tetragonal Ni2YSi2 (I4/mmm), (1 1 2)-oriented surface, no spin
functional: r2SCAN
specific surface energy: 1.81 J/m2

monoclinic ZnK4OS2 (P2_1/c), (1 1 -2)-oriented surface
functional: r2SCAN
specific surface energy: 0.27 J/m2